Formula	Symmetry	Functional	Result
KCoO2	I-42d	r²SCAN+U fit to orders, Monte Carlo	T_N (fit to magnetic configurations) 678 K
ScZn3P3	P63/mmc	HSE06	net spin moment 0.0 μB/atom
W4Co3B2	Cmmm	r2SCAN	net spin moment 0.0 μB/atom
TaRe6B3	P63mc	r2SCAN	heat of formation -0.3 eV atom⁻¹
CdSnS2	R-3m	r2SCAN	net spin moment 0.0 μB/atom
TaMoCN	Pmm2	r²SCAN+rVV10	cell volume per atom 11 Å^3/atom
NaNdTe2	I41/amd	r²SCAN+rVV10	cell volume per atom 33 Å^3/atom
HgFeF5	Immm	r²SCAN+U	cell volume per atom 15 Å^3/atom